compound & space group & functional & formation energy per atom [eV/atom] \\
\hline
Os2TaGa & Fm-3m & PBEsol & -0.29 \\
ordered MgIn1.5Al0.5O4 & C2/m & r²SCAN & -2.39 \\
KBa11Ru3OsH24O3F & Pm & r²SCAN & -1.01 \\
Y4Ni3ZrO14 & R-3m & r2SCAN+U & -2.62 \\